Computed values

Q: What does r2SCAN molecular dynamics give for one impact of a neutral 15 eV Ar atom on rearranged form of amorphous Al2O3 with F (incident along the normal, aimed at a point 0.1 Å from the middle of the widest gap between the top atoms, on a line that passes 0.39 Å from Al 1.4 Å below the top and 1.55 Å from O 0.9 Å below the top, slab at 0 K) (remark: not checked against measurements; one trajectory, not a mean; a learned potential made the glass)?
A: The reflected Ar kinetic energy is 1.88 eV, the final-to-initial energy ratio of scattered Ar is 12.5 %, the exit angle of the scattered Ar from the surface normal is 29 degrees and the θ$_{scat}$ of reflected Ar (measured from the incident direction) is 151 degrees.

Q: What does r2SCAN+rVV10 with HSE06 band edges give for a Cr$_{\mathrm{i}}$ center in 2H-MoSe$_{2}$ (growth conditions chosen to minimise the dopant's formation energy, Cr chemical potential -0.43 eV referenced to the element) (remark: a lower state may be missing; not checked against measurements)?
A: The defect formation energy of the +2 charge state for E$_{F}$ at the valence band edge is 1.04 eV, the defect formation energy of the +1 charge state for E$_{F}$ at the valence band edge is 1.22 eV and the formation energy for E$_{F}$ in the middle of the band gap is 1.91 eV.

Q: What does transition-state theory on PBEsol with r2SCAN+rVV10's prefactor give for Sb/Cu(111) (single adatom, B step, triangular microfacet) (remark: the same calculation in r2SCAN+rVV10 missed its lab check on barriers)?
A: The rate constant k(25 °C) per path for descent of the step by hopping is 1.4 s⁻¹, the rate constant k(100 °C) per path for descent of the step by hopping is 350 s⁻¹, the rate constant k(250 °C) per path for descent of the step by hopping is 190000 s⁻¹ and the rate constant k(400 °C) per path for descent of the step by hopping is 6.3e+06 s⁻¹.

Q: What does HSE06-D3(BJ)//r2SCAN+rVV10 give for the etch step (*Si)3CH + H2O(g) → (*Si)2CH2 + *Si(OH) (H2O breaking the C-Si back bond) on H-terminated 4H-SiC(000$\bar{1}$) (one H per surface C atom) (cell area 0.98 nm²) (remark: on the hexagonally stacked one of this polytype's two terraces)?
A: The computed HOMO–LUMO gap of the thin slab before the step, including surface states is 3.52 eV, the highest occupied orbital energy of the initial slab on the absolute vacuum scale is -4.45 eV and the vacuum-referenced lowest unoccupied eigenvalue of the slab prior to the step is -0.93 eV.

Task: estimate the RPBE on r2SCAN geometries result for Cr diffusing interstitially in TiAlN$_{2}$ (I4$_{1}$/amd, tetragonal) (alloy with ordered site occupancies).
Answer: Cr magnetic moment at the saddle point 0 Bohr magnetons

Q: What does HSE06 give for the Mg$_{\mathrm{Si}}$–C$_{\mathrm{Si}}$ center in β-Si$_{3}$N$_{4}$ (charge -1, spin 1/2, about C1 symmetry, nucleus: N with 2 Si at 1.70 Å, with the most spin)?
A: The a$_{iso}$(¹⁴N) is 28.3 MHz, the ¹⁴N anisotropic hyperfine constant b (A∥ = a + 2b) is 31.9 MHz, the e²Qq/h (¹⁴N) is 4.21 MHz, the η$_{Q}$ is 0.76, the spin-up minus spin-down electron count in the atom's Voronoi cell is 0.651 electrons and the s-orbital spin population in the atom's PAW sphere is 0.018 electrons.

Task: estimate the transition-state theory on r2SCAN+rVV10 result for an isolated Co adatom on Ta(110) with 25% Ir in the top layer (remark: not checked against measurements; the added element's arrangement is assumed).
Answer: single-path hopping rate in the most favorable direction at 25 °C 0.019 s⁻¹, single-path hopping rate in the most favorable direction at 100 °C 15 s⁻¹, single-path hopping rate in the most favorable direction at 250 °C 30000 s⁻¹ and single-path hopping rate in the most favorable direction at 400 °C 2e+06 s⁻¹

Task: estimate the r2SCAN+rVV10//rev-vdW-DF2 result for the dissociation of W(CH$_{3}$)$_{6}$* into W(CH$_{2}$)(CH$_{3}$)$_{5}$* and H* on the Si-terminated (112) surface of tetragonal WSi$_{2}$ precovered with 14.5 Si/nm² (supercell area of 1.24 nm²) (remark: the same calculation in rev-vdW-DF2 missed its lab check on clean surfaces' barriers; the search may have missed a lower arrangement of the layer; a lower path, on which other bonds change too, may exist; the barrier may be too low, as DFT didn't follow the whole path).
Answer: apparent activation barrier, referenced to the gas-phase reactant 1.30 eV

Task: estimate the r2SCAN+rVV10 result for S on O's site near the interface of amorphous HfO2 on monolayer MoS2 (1.4 Å into the amorphous HfO2 from interface 2, at a site bonded to 3 Hf) (remark: one site in one model; one charge is only metastable; includes a wider rearrangement of the stack; the same calculation in HSE06 missed its lab check).
Answer: defect level (+2/+1) above the valence band edge of monolayer MoS$_{2}$ 2.01 eV

Q: What does transition-state theory on r2SCAN+rVV10 give for one N2 molecule in SnO$_{2}$ with an amorphous structure (at one cell's bottleneck, in a ring of 5 Sn and 5 O atoms, centred 1.75 Å from the nearest atom of the undisturbed glass, closest contact N to O 2.25 Å) (remark: not checked against measurements; a learned potential made the glass; bonds of the glass change; for the intact gas, which may also react with the glass; uncertain by an order of magnitude or more; a real film may be far more permeable)?
A: The log10 of that cell's dilute-gas permeability in mol/(m s Pa) at 25 °C is -100.4, the log10 of that cell's dilute-gas permeability in mol/(m s Pa) at 200 °C is -69.1 and the log10 of that cell's dilute-gas permeability in mol/(m s Pa) at 400 °C is -53.1.

Q: What does r2SCAN+rVV10//rev-vdW-DF2 give for the surface step Co(CH$_{2}$CHCH$_{2}$)(CO)$_{3}$(ads) → Co(CH$_{2}$CHCH$_{2}$)(CO)$_{2}$(ads) + CO(ads) on Co/Si-terminated CoSi(100) with a preadsorbed CH$_{2}$CHCH$_{2}$ coverage of 2.6 nm⁻² (supercell area of 1.56 nm²) (remark: the same calculation in rev-vdW-DF2 missed its lab check on clean surfaces' barriers; the barrier may be too high, as the path starts above the reactants' lowest state; the slab's lower magnetic state isn't used)?
A: The forward activation barrier from the adsorbed reactant is 1.04 eV.

Task: estimate the r²SCAN result for an In atom (with a share of the trapped electrons; neighbours O at 2.18, 2.18 and 2.24 Å; nearest metal Zn at 2.56 Å; 1.91 Å from the defect) at an O vacancy holding one H (charge -1; as H on metal; the missing O was bonded to 2 In and 2 Zn; nearest metals Zn at 1.9 Å, In at 1.9 Å, Zn at 2.4 Å, In at 2.6 Å and Zn at 3.0 Å) in a-In-Zn-O (cation ratio In:Zn = 1:2) (remark: a learned potential made the glass; it may ionize in a larger cell; metals trap two of the electrons, and in HSE06 such forms are almost never as stable as charge +1).
Answer: defect-induced increase in the s-electron population of the atom's sphere 0.23

Task: estimate the HSE06 + one-dimensional multiphonon theory result for a Pd$_{\mathrm{Zr}}$ center in monoclinic ZrO$_{2}$ (N↑ − N↓ equivalent to 2 μB at q = +2 and 1 μB at q = +1, higher-lying local minimum at q = +2) (remark: the same atoms are lower as another defect; the host also self-traps holes; such values missed their lab check badly, and real capture can be far faster).
Answer: direct NMP hole capture cross section, 300 K, charge state +1 3.3e-18 cm², direct NMP hole capture cross section, 150 K, charge state +1 9.1e-20 cm², direct NMP hole capture cross section, 450 K, charge state +1 2e-17 cm², direct multiphonon hole capture coefficient at room temperature for the defect in charge state +1 2.1e-11 cm³/s and thermal activation energy of σ$_{p}$ near 300 K, hole capture by the defect in charge state +1 0.13 eV

Q: What does r2SCAN + defect scattering theory give for N at a vacancy of Au near Au on Al's site in AuAl2 (Fm-3m) (remark: not checked against measurements; spin-orbit coupling would change it)?
A: The residual resistivity increase per at.% of defects, dilute limit is 21.0 μΩ cm per at.%.

Q: What does r²SCAN give for C on Si's site next to interstitial H in zinc-blende SiGe (F-43m) (an ordered alloy, net spin 1 μB at charge 0 and 0 μB at charge -1, in a metastable form at charge -1) (remark: the same atoms are lower as another defect)?
A: The configuration coordinate displacement ΔQ for the 0/-1 transition is 2.50 amu^½ Å and the largest atomic displacement between the 0 and -1 charge states is 0.23 Å.

Q: What does RPBE on rescaled r2SCAN geometries give for interstitial N paired with F sitting off-centre in the Ru vacancy in Ru (P6$_{3}$/mmc, hexagonal) (supercell with 96 lattice sites) (remark: not checked against measurements; may include binding to the vacancy beside F; the interaction reaches far, so further shells and periodic images may matter; only an order of magnitude, with no vibrational entropy)?
A: The log10 of the equilibrium association constant K = [XY]/([X][Y]) in dilute solution at 100 °C (pair and free-solute concentrations per host atom) is 16.8 and the log10 of the equilibrium association constant K = [XY]/([X][Y]) in dilute solution at 400 °C (pair and free-solute concentrations per host atom) is 9.6.

Q: What does LAK on r2SCAN geometries give for an O atom (bonded to 3 Ga; 2.01 Å from the defect) at an O vacancy with two H 4.0 and 5.8 Å away (charge +2; as one H on metal and a hydroxyl; the missing O was bonded to 3 Ga; the metals nearest to the vacant site are Ga at 2.1 Å, Ga at 2.2 Å, Ga at 2.6 Å, Ga at 2.8 Å and Ga at 3.0 Å) in amorphous In-Ga oxide (In:Ga = 1:5) (remark: such values missed their lab check; a learned potential made the glass; includes a lasting rearrangement of the glass)?
A: The nuclear quadrupole coupling constant C_Q of ¹⁷O is 5.89 MHz.

Q: What does RPBE//rev-vdW-DF2 give for the surface reaction NH$_{3}$* → NH$_{2}$* + H* over Mo(110) in the presence of 2.3 adsorbed acac groups per nm² (1.75 nm² cell, acac: acetylacetonate) (remark: the layer has a lower arrangement that the search missed)?
A: The forward activation barrier from the adsorbed reactant is 0.95 eV.

Q: What does HSE06 ΔSCF give for a Si atom (bonded to 3 C at 1.82 to 1.84 Å; 2.1 Å from the defect's centre; 6.9 Å into the 4H-SiC from the interface) at a C vacancy (charge +2; 6.9 Å into the 4H-SiC from the interface) in a stack of SiO$_{2}$ layer on the 4H-SiC(11$\bar{2}$0) surface (remark: atoms' shifts narrowly missed their lab check; one small model of the interface; the frozen core made Si's shifts 12% too large in test molecules)?
A: The ΔE$_{B}$(Si 2p) relative to the same atom in the defect-free system is 1.17 eV.

Task: estimate the r²SCAN result for an O atom (bonded to 3 Zn; 2.96 Å from the defect) at interstitial H (charge -1; as H on metal; nearest metals Ga at 1.6 Å, Zn at 1.8 Å, Zn at 3.0 Å, Ga at 3.4 Å and Ga at 3.4 Å) in a-Ga-Zn-O (cation ratio Ga:Zn = 2:1) (remark: not checked against measurements; a learned potential made the glass; usually not the lowest form at this charge; without the cell's charged background, about 0.2 eV higher per unit of positive charge; with the core hole its sign may differ).
Answer: O 1s XPS binding energy shift (initial-state approximation) referenced to the mean of all O sites in the defect-free film -1.16 eV and initial-state O 1s core-level shift (CLS) from the same atom's binding energy in the pristine structure -0.21 eV

Q: What does PBEsol on r2SCAN geometries give for Co migration by the vacancy mechanism in NbSi2 (P6222) (on Nb's site, paired with a vacancy of Nb, rich limits set by the pure elements or spontaneous vacancies, ignoring other compounds) (remark: the same calculation in r2SCAN missed its lab check; an upper bound; diffusion in real samples may be far faster)?
A: The diffusion activation energy at the equilibrium vacancy concentration under Nb-rich conditions is 8.30 eV and the diffusion activation energy at the equilibrium vacancy concentration under Si-rich conditions is 6.32 eV.

Task: estimate the binary-encounter-Bethe (BEB) theory on G0W0 levels//ωB97X-D3(BJ) result for gaseous B(vinyl)Cl2 (name: dichloro(vinyl)borane) (remark: this method missed its lab check).
Answer: maximum total electron-impact ionization cross section 13.5 Å²

Task: estimate the r2SCAN-D4//ωB97X-D3(BJ) result for the gas-phase dissociative ionization e⁻ + AsMe2(NHtBu) → AsMe(NHtBu)⁺ + CH3 + 2 e⁻ (remark: not checked against measurements).
Answer: 0 K thermochemical threshold energy 8.69 eV

Q: What does r²SCAN give for a Ga atom (bonded to 4 O; to 5 O without the defect; 3.95 Å from the defect) at an O vacancy (charge 0; the missing O was bonded to 3 Ga and 1 Zn; nearest metals Ga at 1.4 Å, Ga at 1.8 Å, Zn at 2.6 Å, Ga at 2.8 Å and Ga at 3.5 Å) in a-Ga-Zn-O (cation ratio Ga:Zn = 5:1) (remark: not checked against measurements; a learned potential made the glass; includes a lasting rearrangement of the glass; with the core hole its sign may differ)?
A: The Ga 1s XPS binding energy shift (initial-state approximation) referenced to the mean of all Ga sites in the defect-free film is 0.30 eV and the initial-state Ga 1s core-level shift (CLS) from the same atom's binding energy in the pristine structure is 0.58 eV.

Task: estimate the r2SCAN+rVV10 on rev-vdW-DF2 geometries result for an ordered monolayer of the alkyne C8H6 (R-C≡CH → RCC* + ½ H2, R = phenyl) on clean gold (111) surface (grafting density 3.92 molecules/nm², 2 per simulation cell) (remark: this kind of calculation missed its lab check; such changes were mostly too negative; without the herringbone reconstruction).
Answer: ΔWF upon coating -1.77 eV

Task: estimate the RPBE//rev-vdW-DF2 result for Al(C$_{2}$H$_{5}$)$_{3}$ adsorbate on NiAl(100), Al-terminated (remark: the same calculation in rev-vdW-DF2 missed its lab check; some starts fell apart, so it may be short-lived).
Answer: E$_{ad}$ (negative = bound) -0.19 eV and energy of formation from Al(s), CH$_{4}$(g) and H$_{2}$(g) 4.77 eV

Q: What does r²SCAN give for an O vacancy with extra NH, near the a-HfO$_{2}$/a-SiO$_{2}$ interface (depth in a-HfO$_{2}$ = 1.2 Å, relative to interface 1) (remark: one site in one model; a metastable level in HSE06; the passivant doesn't stay bonded at the defect; includes a wider rearrangement of the stack; its depth differs with its charge; the same calculation in HSE06 missed its lab check)?
A: The thermodynamic charge-state transition energy (+2/+1) measured from the valence band top of amorphous HfO$_{2}$ is 1.58 eV.

Task: estimate the r2SCAN+rVV10 result for a free-standing (100) film of 6 cation layers cut from non-polar orthorhombic (Pbcn) HfO2 (indexed on a 4.9 × 5.7 × 5.2 Å cell, at -3% biaxial strain, bare) (remark: not checked against measurements; it may have no barrier to the lower form; only metastable).
Answer: mean Bader charge of the cations in cation layer 1 from the higher-vacuum-level face 2.59 e, mean Bader charge of the cations in cation layer 2 from the higher-vacuum-level face 2.65 e, mean Bader charge of the cations in cation layer 3 from the higher-vacuum-level face 2.65 e, mean Bader charge of the cations in cation layer 4 from the higher-vacuum-level face 2.66 e, mean Bader charge of the cations in cation layer 5 from the higher-vacuum-level face 2.65 e and mean Bader charge of the cations in cation layer 6 from the higher-vacuum-level face 2.56 e

Q: What does r2SCAN on r2SCAN+rVV10 geometries give for a surface O atom (bonded to Si, and to V of the adsorbate; 0.3 Å below the adsorbate-free surface's top heavy atom) beside the adsorbed product of the step O-VO(OiPr)2* → O-VHO(OiPr)* + Me2C=O (earlier: VO(OiPr)3 binds at O-H and loses OiPr as iPrOH) on α-cristobalite SiO$_{2}$(101) with 4.9 Q³ silanols/nm² (areal coverage of 0.61 per square nanometer) (remark: the product may have lower forms)?
A: The net Bader charge of the oxygen atom in the ground state is -1.36 e and the Q$_{Bader}$ of O (final state, incl. core-hole charge) is -0.81 e.

Q: What does harmonic transition-state theory on optB88-vdW//rev-vdW-DF2 give for CH$_{2}$CCHNH$_{2}$(ads) → CH$_{2}$CCHNH(ads) + H(ads) on Al/Cu-terminated θ-CuAl$_{2}$(101) (remark: the same calculation in rev-vdW-DF2 missed its lab check on barriers)?
A: The log10(k$_{f}$/s⁻¹) at 200 °C is 6.3, the log10(k$_{f}$/s⁻¹) at 300 °C is 7.5, the log10(k$_{f}$/s⁻¹) at 400 °C is 8.3, the log₁₀(k_−1/s⁻¹), reverse step, per site with θ = 1 for each reacting adsorbate, T = 300 °C is 2.5 and the log10 of the fraction of gas-phase collisions with the surface that lead to reaction at 300 °C is 0.0.

Task: estimate the r2SCAN ΔSCF on HSE06 geometries result for a Hf atom (bonded to 7 O at 2.03 to 2.35 Å; 2.8 Å from the defect's centre; 3.1 Å into the amorphous HfO2 from the interface) at an O vacancy with added H (charge +1; 1.7 Å into the amorphous HfO2 from the interface) in a stack of Si(001)–HfO$_{2}$ interface (remark: atoms' shifts narrowly missed their lab check; one small model of the interface; atoms move off their sites; the passivant doesn't stay bonded at the defect; the frozen core made Hf's shifts 21% too large in test molecules).
Answer: ΔE$_{B}$(Hf 4f) relative to the same atom in the defect-free system 0.26 eV

Q: What does ωB97M-V/SMD//B3LYP-D4 give for the second transition state in the aqueous cleavage of the Si-O bond of SiF2-O in the ring SiF2O(SiH2O) (a cluster model of strained SiO2) by HF with H3O⁺ (3 further explicit waters, etchant at 1 mol/L, its parts already together, associative path; at this point: Si-O breaks and H transfer)?
A: The Si-O Wiberg bond order (bond to the leaving group) is 0.33, the intrinsic atomic orbital partial charge on the central silicon atom is 2.04 e and the partial charge on the leaving oxygen from intrinsic atomic orbital analysis is -0.95 e.